Calculated properties

Calculations on an N atom (in C9H17HfN2O3; bonded to 2 C and Hf, and to Hf of the surface; one of 2 alike) of the adsorbed product of the step O-Hf(C5H5)(NMe2)2* + O3 → O-Hf(NMe2)2(C5H5O3)* (earlier: HfCp(NMe2)3 binds at O-H and loses NMe2 as HNMe2) on hydroxylated monoclinic HfO2 (-111) facet with 2.3 terminal OH and 2.3 μ-OH groups per nm² (coverage 0.76 per nm²) with r²SCAN ΔSCF on r²SCAN+rVV10 geometries (remark: not checked against measurements; the product may have lower forms) yield a N 1s CLS referenced to N bonded to 2 C and Hf in free CpHf(NMe2)3, average of 3 like atoms of 0.18 eV, an initial-state term of the N 1s BE shift, ref. N bonded to 2 C and Hf in gaseous HfCp(NMe2)3 (average of 3 such atoms) of 1.21 eV and a relaxation contribution to the N 1s BE shift relative to N bonded to 2 C and Hf in the free HfCp(NMe2)3 molecule, a mean over 3 such atoms of -1.03 eV.
With RPBE on rescaled PBEsol geometries, we obtain for atomic boron adsorbed on the (111) surface of copper (Fm-3m, no. 225) (unreconstructed, with the A step (close-packed, with a square microfacet), on the vicinal (557) surface with terraces 12.4 Å wide, one B per 7.6 Å of step, with B in the terrace's middle, bonded to 4 Cu of the terrace) (remark: not checked against measurements) a ΔE vs. lowest-energy terrace site of 0.00 eV.
Calculations on cubic BN (F-43m) with a 6.25% Be fraction on the B sublattice (5.3×10²¹ cm⁻³) (periodic array of neutral dopants, at the undoped r2SCAN lattice, no spin-orbit coupling) with r2SCAN (remark: not checked against measurements) yield a number of mobile holes per impurity atom of 1.
Calculations on potassium substituting for aluminum (K_Al) in wurtzite aluminium nitride (net spin 1 μB at charge -1 and 0 μB at charge -2) with r2SCAN (remark: this method missed its lab check) yield a (1-/2-) thermodynamic transition level above the valence band edge of 1.70 eV and a (1-/2-) thermodynamic transition level below the conduction band edge of 3.21 eV.
With PBEsol on HSE06 geometries, we obtain for a lithium–lithium defect pair (Li_Ga–Li_i) in wurtzite gallium mononitride (charge 0, spin 1/2, about Cs symmetry, nucleus: N with 3 Ga at 1.94 to 1.97 Å and 1 Li at 1.96 Å, with the most spin) an isotropic hyperfine parameter A_iso of ¹⁴N of 12.6 MHz, a ¹⁴N dipolar HFCC A_dip (A∥ = A_iso + 2A_dip) of 20.4 MHz, a ¹⁴N quadrupole coupling constant e²qQ/h of 1.40 MHz and a site spin magnetisation (Voronoi-cell integration) of 0.435 electrons.
With HSE06, we obtain for iron substituting for silicon (Fe_Si) in zinc-blende Si0.5Ge0.5 (an ordered alloy, charge -2, spin 2, about Td symmetry) a total net spin on iron atoms of 3.89 electrons, a total net spin on germanium atoms of 0.38 electrons and a total net spin on silicon atoms of -0.27 electrons.
With CCSD(T)//ωB97X-D3(BJ), we obtain for cleavage of the CF3CHCF3–F bond in gas-phase CF3CHFCF3 (parent molecule: 1,1,1,2,3,3,3-heptafluoropropane) (remark: not checked against measurements) a D_0 of 4.65 eV.
Calculations on sulfur outdiffusion at silicon-terminated tetragonal WSi2(112) (1.2 S atoms/nm², from its most stable site 2.15 to 4.3 Å deep to that up to 2.15 Å deep) with BEEF-vdW on rescaled rev-vdW-DF2 geometries (remark: not checked against measurements; metastable, as a structure with a displaced host atom lies over 1 eV lower; a lower route may have been missed; the saddle leads to a state with a displaced host atom; not the effective barrier, as the route passes a lower minimum that would trap the atom) yield a transition-state energy relative to the initial state, excluding zero-point energy of 0.63 eV.
With LAK on r²SCAN geometries, we obtain for an O atom (bonded to 2 In and 2 Zn; 3.10 Å from the defect) at an O vacancy holding one H (charge +1; as H on metal; the missing O was bonded to 1 In and 2 Ga; nearest metals Ga at 1.7 Å, Ga at 2.2 Å, In at 2.3 Å, In at 3.0 Å and Zn at 3.4 Å) in amorphous In-Ga-Zn oxide (In:Ga:Zn = 2:1:1) (remark: such values missed their lab check; a learned potential made the glass) an electric quadrupole coupling constant C_Q of the O-17 nucleus of 3.18 MHz.
With DD-PBE0 on HSE06 geometries, we obtain for S on O's site in HfZrO4 (Pc) (polar orthorhombic phase, Hf and Zr in alternate (001) planes, charge +3, spin 1/2, on the O site with 2 Hf and 1 Zr at a mean 2.11 Å, about C1 symmetry, nucleus: O with 2 Hf at 2.11 to 2.43 Å and 2 Zr at 2.24 to 2.27 Å, 2.54 Å from the atom with the most spin) (remark: this charge is never the stable one) a ¹⁷O A_iso of -7.88 MHz, an anisotropic ¹⁷O hyperfine coupling constant b (A∥ = a + 2b) of -4.16 MHz, a quadrupolar coupling constant χ of oxygen-17 of -1.16 MHz and a site spin magnetisation (Voronoi-cell integration) of 0.024 electrons.
Calculations on silicon substituting for sulfur (Si_S) in sphalerite (zinc monosulfide) (with the pure elements as reservoirs) with HSE06 (remark: not checked against measurements) yield a defect formation energy with EF halfway between the VBM and CBM of 5.10 eV, a q minimizing the formation energy E_f(q) at EF = Eg/2 above the VBM of 0.00 e, a defect formation energy at the valence band maximum (q = +4) of 1.87 eV, a defect formation energy at the valence band maximum (q = +2) of 3.04 eV, a defect formation energy at the valence band maximum (q = +1) of 3.97 eV and a defect formation energy at the valence band maximum (q = 0) of 5.10 eV.
Calculations on carbon substituting for aluminum (C_Al) in ordered AlSb0.75As0.25 (P-43m, no. 215) (an ordered alloy, with the pure elements as reservoirs) with HSE06 (remark: not checked against measurements) yield a defect formation energy with EF halfway between the VBM and CBM of 5.05 eV, a q minimizing the formation energy E_f(q) at EF = Eg/2 above the VBM of 1 e, a defect formation energy at the valence band maximum (q = +1) of 4.34 eV, a defect formation energy at the valence band maximum (q = 0) of 5.16 eV and a defect formation energy at the valence band maximum (q = -1) of 6.26 eV.
Calculations on the dissociation of adsorbed AlH(CH3)2 into adsorbed AlH(CH3) and CH3 on the Al/Ni-terminated NiAl(110) surface bearing 2.4 acetylacetonate (acac) per nm² (1.64 nm² cell, acac: acetylacetonate) with harmonic transition-state theory on optB88-vdW//rev-vdW-DF2 (remark: the same calculation in rev-vdW-DF2 missed its lab check on clean surfaces' barriers) yield a lg(k_rev/s⁻¹) at 300 °C, site-normalised, unit coverages of 5.8 and a log10(reaction probability per collision from the gas) at 300 °C, site blocking by the layer ignored of 0.0.
Calculations on the reaction ScCp2Cl* → Sc(cyclo[CCHCHCHCH])CpCl* + H* on Al/Sc-terminated Al3Sc(111) precovered with 10.3 Sc per nm² (2.03 nm² cell) with rev-vdW-DF2 (remark: this method missed its lab check on clean surfaces' barriers; the surface itself rearranges; it binds differently on the clean surface) yield a TS energy shift, covered minus clean surface, gas-referenced of -2.37 eV.
Calculations on an O atom (bonded to 2 Ga and 1 Zn; 3.79 Å from the defect) at interstitial H (charge -1; as a hydroxyl; nearest metals Ga at 2.3 Å, Ga at 2.4 Å, Ga at 2.6 Å, Zn at 2.7 Å and Ga at 3.1 Å) in amorphous Ga-Zn-O with Ga:Zn = 5:1 with HSE06 on r²SCAN geometries (remark: such values missed their lab check; a learned potential made the glass; metals trap two of the electrons) yield an electric quadrupole coupling constant C_Q of the O-17 nucleus of 3.69 MHz.
Calculations on the reaction Al(iPr-amd)* → Al* + iPr-amd* on Al/Cu-terminated θ-CuAl2(101) (iPr-amd: N,N'-diisopropylacetamidinate) with optB88-vdW//rev-vdW-DF2 (remark: this method puts whole depositions too far uphill) yield a ΔrE for separately adsorbed species of 0.17 eV.
With r²SCAN with HSE06 band edges + a polaron self-interaction correction, we obtain for K on Sc's site in cubic Sc2O3 (Ia-3) (on the 8a site with 6 O neighbours at a mean 2.12 Å) (remark: such peaks were too low in GaN) an emission maximum assuming radiative electron capture by a center of charge -1 of 3.13 eV.
With PBE0-D3(BJ)/SMD//B3LYP-D4, we obtain for H3PO4-assisted hydrolysis of the Si–N bond in the silicon nitride cluster model Si(NHSiH3)2(NH2)-NH2 in aqueous solution (3 further explicit waters, etchant at 1 mol/L, associative path) (remark: this method missed its lab check; the change with temperature is unreliable; another of the molecules may react from a side branch more easily; ωB97M-V's Si-N barriers are far below those from measured etch rates) a log10 of the Eyring rate constant per bond (s⁻¹) at 80 °C and 1 M etchant of 5.1 and a log10 of the Eyring rate constant per bond (s⁻¹) at 160 °C and 1 M etchant of 6.4.
Calculations on gaseous Cr(CO)4(NCMe) (name: (acetonitrile)tetracarbonylchromium) with G0W0@ωB97X-D3(BJ)//ωB97X-D3(BJ) (remark: not checked against measurements) yield an ionisation energy of occupied level 1, counted from the highest, degenerate levels grouped of 6.9 eV, an ionisation energy of occupied level 2, counted from the highest, degenerate levels grouped of 7.1 eV, an ionisation energy of occupied level 3, counted from the highest, degenerate levels grouped of 13.0 eV, an ionisation energy of occupied level 4, counted from the highest, degenerate levels grouped of 13.1 eV, an ionisation energy of occupied level 5, counted from the highest, degenerate levels grouped of 13.5 eV and an ionisation energy of occupied level 6, counted from the highest, degenerate levels grouped of 13.6 eV.
With r²SCAN on r²SCAN+rVV10 geometries, we obtain for a 6-cation-layer (0001) free-standing slab of La2O3 in the hexagonal P-3m1 phase (indexed on a 3.9 × 3.9 × 6.1 Å cell, 2×2 cell, bare, doped with 1 Y for La per 53 Å² cell, dopants in the second cation layer) (remark: the same calculation in r2SCAN+rVV10 missed its lab check) an Y seg. energy vs. mid-slab position (favourable when negative) of -0.111 eV per Y.
Calculations on an In atom (neighbours O at 2.01, 2.10, 2.12 and 2.65 Å; nearest metal In at 3.09 Å; 2.46 Å from the defect) with the most spin in its sphere at an O vacancy holding one H (charge 0; as H on metal; the missing O was bonded to 4 In; nearest metals In at 2.4 Å, In at 2.5 Å, In at 2.5 Å, In at 2.5 Å and In at 2.6 Å) in amorphous In2O3 with r2SCAN (remark: not checked against measurements; a learned potential made the glass; it may ionize in a larger cell; this method's Ga and In couplings were 30 to 70% too small in two measured radicals; the isotropic part lacks core polarization; this form is never the stable one in HSE06) yield an a_iso(¹¹⁵In) of 3277 MHz, a ¹¹⁵In HFCC (smallest-magnitude principal component) of 3197 MHz, a middle eigenvalue of the In-115 hyperfine matrix (ordered by magnitude) of 3201 MHz and a largest-magnitude principal value of the ¹¹⁵In hyperfine tensor of 3432 MHz.
Calculations on the dissociation of adsorbed N2H4 into 2 adsorbed NH2 on Rh(211) at a Cp precoverage of 1.7 nm⁻² (1.78 nm² cell) with optB88-vdW//rev-vdW-DF2 (remark: the same calculation in rev-vdW-DF2 missed its lab check on clean surfaces' barriers; the search may have missed a lower arrangement of the layer; the clean surface's cell may differ in width) yield a TS energy shift, covered minus clean surface, gas-referenced of 0.29 eV.
With ωB97M-V/SMD//B3LYP-D4, we obtain for the reaction of SiH(GeH3)2–GeH3 (model compound for SiGe) with HF and the H3O⁺ ion that cleaves the Si–Ge linkage in water (3 further explicit waters, etchant at 1 mol/L, its parts already together, direct path with no adduct) (remark: this method missed its lab check; the change with temperature is unreliable; a lower path may exist; ωB97M-V's barriers for Ge and SiGe are far above those from measured etch rates) a largest free energy barrier at 80 °C measured from the reactants or any preceding minimum of 143.5 kJ mol⁻¹ and a log10 of the Eyring rate constant per bond (s⁻¹) at 80 °C and 1 M preassociated etchant of -8.4.
With r²SCAN with HSE06 band edges, we obtain for calcium substituting for magnesium (Ca_Mg) in ordered Mg0.125Zn0.875Se (F-43m, no. 216) (an ordered alloy, in the growth that favours it most, with chemical potentials relative to the elements of -4.59 eV for Ca and -2.91 eV for Mg) (remark: not checked against measurements) a defect formation energy at the valence band maximum (q = +2) of 1.65 eV, a defect formation energy at the valence band maximum (q = 0) of 1.31 eV and a defect formation energy with EF halfway between the VBM and CBM of 1.31 eV.
Calculations on cleavage through a sheet of Ag on Mo sites in the (100) plane of Mo (Im-3m) (2.52 Ag per nm² or 1 per 4 primitive cells of the plane, neutral cell, cut between atomic planes 1.58 Å apart) with r²SCAN+rVV10 on r²SCAN geometries (remark: not checked against measurements; r2SCAN probably overstates the clean faces' magnetism) yield a change in the work of rigid separation from the pure host value, per silver atom of -2.95 eV, a rigid-block cohesive strength estimated at the separation of maximum traction in r2SCAN of 38.6 GPa and a relative change in peak traction compared with the pure crystal, estimated at the r2SCAN peak opening of -13.6 %.
Calculations on the reaction Si2H6* → 2 SiH3* on Si-terminated NbSi2(10-12) precovered with 3.9 N(CH3)2 per nm² (1.53 nm² cell) with optB88-vdW//rev-vdW-DF2 (remark: the same calculation in rev-vdW-DF2 missed its lab check on clean surfaces' barriers; the layer rearranges into a higher form than its reference, and a lower one may exist; an earlier saddle may be higher; the clean surface's value is doubtful) yield a TS energy shift, covered minus clean surface, gas-referenced of 0.64 eV.
Calculations on CO adsorbed on Pt(111), with a quarter layer of O in fcc hollows (2×2) (coverage 0.94 per nm², intact) with rev-vdW-DF2 (remark: not checked against measurements; at best metastable, as a reacted form is lower in r2SCAN+rVV10; a bond of the surface opens) yield a ΔE_ads (negative means binding) of -1.72 eV.
With DD-PBE0 on HSE06 geometries, we obtain for a zirconium–oxygen defect pair (Zr_Y–O_i) in cubic yttrium sesquioxide (charge 0, spin 1/2, on the Y site with 6 O at a mean 2.28 Å, about C1 symmetry, nucleus: Zr with 7 O at 2.12 to 2.25 Å, part of the defect, 2.12 Å from the atom with the most spin) (remark: this charge is never the stable one) a site spin magnetisation (Voronoi-cell integration) of -0.017 electrons.
Calculations on interstitial H near the interface of Al2O3 on Ge(001) (4.6 Å into the amorphous Al2O3 from interface 1, the upper (001) face of Ge against Al2O3, bonded to 1 O at charge +1, bonded to 2 Al at charge -1) with HSE06 (remark: one site in one model; shallow levels aren't counted; includes a wider rearrangement of the stack) yield a single stable charge state over the full range of EF in the Ge gap of 1 e.
Calculations on Au interstitial at the (1/2)⟨110⟩ dislocation of 60° character in gold (Fm-3m, no. 225) (Burgers vector 1/2⟨110⟩, line along ⟨110⟩, glide plane (111), one defect per 8.7 Å of line) with PBEsol (remark: the same calculation in r2SCAN missed its lab check in other metals; may not be converged with the cell's size) yield a defect–dislocation binding energy, positive for attraction of 2.38 eV.
With r2SCAN, we obtain for an O vacancy with added SH near the interface of amorphous Al2O3 on amorphous InGaZnO4 (0.6 Å into the amorphous Al2O3 from interface 1) (remark: one site in one model; a lower structure may be missing; the passivant doesn't stay bonded at the defect; its depth differs with its charge; not checked against measurements) a binding energy (positive if bound) relative to a free SH radical, charge +2 before and after of -0.56 eV.
Calculations on randomly distributed Zr_Ru substitutional defects in elemental ruthenium (P63/mmc, no. 194) (12.0 per 100 lattice sites, atoms at rest, averaged over directions) with PBEsol + Kubo-Greenwood yield a residual electrical resistivity of 52.5 micro-ohm cm and a concentration-normalised residual resistivity of the defects of 4.4 μΩ cm per % of sites.